Computed values

the trigonal AlNbHfC(10-10) surface (P-3m1, trigonal) (film 5.5 angstroms in thickness) was studied in r2SCAN, where its electron work function equals 4.31 eV.
the eta2-CuAl(1 0 0) surface (film 10.9 angstroms in thickness) was studied in revPBE, where its electron work function equals 3.98 eV.
A two-dimensional crystal of Mo2HfS6 was studied in revPBE, where its electron work function equals 5.42 eV.
Within PBEsol, a (10-11)-cut slab of titanium monoxide (approximately 7 Å thick) is found to have an electron work function of 3.54 eV.
The (11-20) surface of ScCoTeSe (P3m1) (7.4 Å film) was studied in BLYP, where its electron work function equals 4.05 eV.
A (100)-cut slab of AlAu (approximately 13 Å thick) was studied in r2SCAN, where its electron work function equals 4.41 eV.
Within PBEsol, the B1 chromium nitride(1 1 0) surface (film 4.3 angstroms in thickness) (remark: not the ground state) is found to have an electron work function of 4.64 eV.
Within rev-vdW-DF2, the (100) surface of IrAgSi2 (Pmn21) (5.4 Å film) is found to have an electron work function of 4.62 eV.
A (001)-cut slab of Sn4Au (roughly 10 Å in thickness, outermost Sn sites occupied by Sb) was studied in PBE, where its electron work function equals 4.22 eV.
Within MS2, a (100)-cut slab of ordered Hf0.5Ti0.5Si (thickness t ≈ 7 Å (ordered-cell indices)) is found to have an electron work function of 3.76 eV.
Within PBEsol+D3, the trigonal Sn2CuAu(11-20) surface (P-3m1, trigonal) (film 4.2 angstroms in thickness) is found to have an electron work function of 4.41 eV.
Within PBEsol, the (101) surface of BaCo2As2 (I4/mmm) (11.1 Å film) is found to have an electron work function of 4.09 eV.
Within r2SCAN+rVV10, the tetragonal FeLiP(1 0 0) surface (P4/nmm, tetragonal) (film 9.2 angstroms in thickness) (remark: doubtful) is found to have an electron work function of 4.35 eV.
A neutral Sn antisite on the S site in a sheet of SnHfS2Se2 (36-site supercell) was studied in PBE (remark: doubtful), where its electron work function equals 5.47 eV.
Within PBE, a (010)-cut slab of tantala (roughly 13 Å in thickness, outermost O sites occupied by Se) is found to have an electron work function of 4.22 eV.
the tetragonal Al3Rh(1 1 0) surface (P4/mmm, tetragonal) (film 8.1 angstroms in thickness) was studied in PBE, where its electron work function equals 4.52 eV.
Within PBE, the trigonal MoSiC2(11-20) surface (P3m1, trigonal) (film 9.4 angstroms in thickness) is found to have an electron work function of 4.51 eV.
Within PBE, the (11-20) surface of ZrMoN2 (P-6m2) (7.3 Å film) is found to have an electron work function of 2.82 eV.
Within PBEsol, the hexagonal CuCo(11-20) surface (P-6m2, hexagonal) (film 7.4 angstroms in thickness) is found to have an electron work function of 4.53 eV.
A two-dimensional crystal of tetragonal iron(II) sulfide (P4/nmm, tetragonal) (5L) was studied in r2SCAN (remark: doubtful), where its electron work function equals 4.92 eV.
Within PBE, the θ-CuAl2(1 0 0) surface (I4/mcm, tetragonal) (film 12.1 angstroms in thickness) is found to have an electron work function of 4.37 eV.
Within PBEsol, a two-dimensional crystal of ordered Sn0.5Ge0.5STe0.25Se0.75 (remark: doubtful) is found to have an electron work function of 5.47 eV.
A (100)-cut slab of ZnZr2 (roughly 8 Å in thickness, outermost Zn sites occupied by Au) was studied in WC, where its electron work function equals 3.69 eV.
Within PBEsol, a two-dimensional crystal of monoclinic SnZrSe4 (P2/m, monoclinic) (1L nanosheet) is found to have an electron work function of 5.78 eV.